{"compound": "hydroxylated α-cristobalite SiO2(101) (single silanols, 4.9 OH/nm²)", "system": "reaction O-InMe2* + O → O-InMe(CH2)* + OH (hydrogen abstraction by a radical; following O-H* + InMe3 → O-InMe2* + CH4; the grafted In is bonded to one O and one OH of the surface), 1.63 nm² surface cell", "method": "RPBE//r²SCAN+rVV10", "remark": "not checked against measurements", "reaction energy (from the separated reactants to the separated products) [eV]": -0.15, "reaction energy (from the separated reactants to the adsorbed products, before desorption) [eV]": -0.31, "desorption energy of the gaseous product [eV]": 0.17}
{"compound": "Si", "space_group": "Fd-3m", "system": "ordered alloy with C on 1 of 8 Si sites, neutral Si7C cell of symmetry P-43m, in tension along [111], other stresses relaxed", "method": "DFT (r2SCAN)", "distance between the Si-C neighbours that the load stretches most (at 0% tensile strain) [Å]": 2.015, "distance between the Si-C neighbours that the load stretches most (at 1% tensile strain) [Å]": 2.031, "distance between the Si-C neighbours that the load stretches most (at 2.5% tensile strain) [Å]": 2.056, "distance between the Si-C neighbours that the load stretches most (at 5% tensile strain) [Å]": 2.104, "distance between the Si-C neighbours that the load stretches most (at 7.5% tensile strain) [Å]": 2.166, "distance between the Si-C neighbours that the load stretches most (at 10% tensile strain) [Å]": 2.247}
{"compound": "Mo(110), with half a layer of O in threefold hollows (2×1)", "system": "Cl atom (bonded to 3 Mo of the surface) of the adsorbed product of the step TiCl4 → TiCl3* + Cl*, coverage 0.89 per nm²", "method": "PBEsol ΔSCF on r²SCAN+rVV10 geometries", "remark": "its lab check passed, but had no case like this; the product may have lower forms", "core-level Cl 2p3/2 binding energy (from the Fermi level, calibrated to one measured line) [eV]": 198.95}
{"compound": "CHF3 adsorbed at the bare (100) facet of TiN", "system": "adsorbed as the whole molecule, 0.86 per square nanometre", "method": "vdW-DF2", "remark": "the same calculation in r2SCAN+rVV10 missed its lab check; the program warned about an electronic state", "adsorption energy (negative if bound) [eV]": -0.30}
{"compound": "am-InGaZnO4", "system": "O atom (bonded to 1 In, 1 Ga and 1 Zn; 3.24 Å from the defect) at an O vacancy (charge 0; the missing O was bonded to 2 Ga and 1 Zn; nearest metals In at 2.1 Å, Zn at 2.1 Å, Ga at 2.2 Å, Ga at 2.9 Å and In at 3.2 Å)", "method": "HSE06 on r²SCAN geometries", "remark": "such values missed their lab check; a learned potential made the glass; the sign means little, as η is near 1", "quadrupole coupling C_Q of ¹⁷O [MHz]": 5.61}
{"compound": "scission by HF(aq) with H3PO4(aq) of the Si–N bond in the Si(OH)3-NHSiH3 cluster model of SiN_x", "system": "3 extra explicit H2O, [preassociated etchant] = 1 M, associative mechanism", "method": "PBE0-D3(BJ)/SMD//B3LYP-D4", "remark": "this method missed its lab check; ωB97M-V's Si-N barriers are far below those from measured etch rates", "Gibbs energy barrier at 25 °C (largest rise from the reactants or any minimum reached first) [kJ/mol]": 43.1, "log10 of the Eyring rate per bond in s⁻¹ (25 °C, 1 mol/L of preassociated etchant)": 5.2}
{"compound": "gas-phase dissociative electron attachment e⁻ + Rh(thd) → Rh + thd⁻", "system": "thd: 2,2,6,6-tetramethyl-3,5-heptanedionato", "method": "PBE0-D3(BJ)//ωB97X-D3(BJ)", "remark": "not checked against measurements; a ground state's spin is unsure; an atom's spin-orbit lowering may be too small", "thermochemical threshold energy at 0 K [eV]": 0.52}
{"compound": "baddeleyite-type HfO2", "system": "Mn-for-Hf substitution (Mn_Hf), charge +2, spin 5/2, about C1 symmetry, nucleus: Mn with 6 O at 1.83 to 2.05 Å, part of the defect and with the most spin", "method": "r²SCAN on HSE06 geometries", "remark": "not checked against measurements", "quadrupole coupling eQVzz/h of ⁵⁵Mn [MHz]": 26.1}
{"compound": "Ge-doped, O-deficient polar orthorhombic Pca2_1 Hf0.5Zr0.5O2 with Ge on 3.12% of cation sites and uncompensated vacancies on 1.56% of O sites", "system": "σ = 0, Zr16Hf15GeO63 SQS (one configuration), homogeneous P reversal through P4_2/nmc", "method": "DFT (r2SCAN)", "remark": "the same calculation in r2SCAN+rVV10 missed its lab check; real films switch at far lower fields", "intrinsic coercive field from the path's steepest slope (forward) [MV/cm]": 14.6, "intrinsic coercive field from the path's steepest slope (backward) [MV/cm]": 6.1}
{"compound": "interstitial C at the coincidence interface of tetragonal MoSi2(110) with N-terminated wurtzite AlN(000-1)", "system": "Γ = 1/0.71 atoms/nm², 4:9 interface supercell, twisted by 0.1°, AlN lattice strained -2.8% and -3.1%", "method": "DFT (r2SCAN)", "remark": "this method missed its lab check; an idealized interface, with no sites tried inside the AlN; the fracture surfaces are metastable; the conductor would break within itself first; includes a transfer of charge that parted faces wouldn't have", "Rice-Wang change in the work of separation per solute atom (negative if embrittling) (solute on the AlN fracture surface) [eV]": -2.41, "change in the work of separation per area (solute on the AlN fracture surface) [J/m²]": -0.55}
{"compound": "amorphous Si3N4 with surface densities of 4.3 NH2 and 4.3 NH per nm²", "system": "reaction Mo(CO)6 → Mo(CO)5* + CO at a full inhibitor layer of butyltrihydroxysilane (bound by Si(nBu)(OH)3 + NH2* → SiC4H11O3* + NH3; 3.4 per nm²), 10 Pa gas pressure, 1.16 nm² cell", "method": "transition-state theory on ωB97M-V//r²SCAN+rVV10", "remark": "not checked against measurements; from a constrained structure, not a true saddle; its edge-sharing tetrahedra may be unusually reactive; one patch of a glass that a learned potential made; the slab has a lower form; with estimated vibrations", "log10 of the rate constant of the reaction from the adsorbed state in s⁻¹ (250 °C)": -27.7}
{"compound": "Ru(0001) (clean surface)", "system": "HfCl4 adsorbed on a full inhibitor layer of acetylacetone (enol) (bound by Hacac → C5H7O2* + ½ H2; 2.5 per nm²), 1.57 nm² surface unit cell", "method": "transition-state theory on optB88-vdW//r²SCAN+rVV10", "remark": "not checked against measurements; with estimated vibrations", "Arrhenius activation energy of molecular desorption (250 °C) [eV]": 1.20, "log10 of the rate constant of molecular desorption in s⁻¹ (150 °C)": 3.3, "log10 of the rate constant of molecular desorption in s⁻¹ (250 °C)": 6.0, "log10 of the rate constant of molecular desorption in s⁻¹ (350 °C)": 7.9}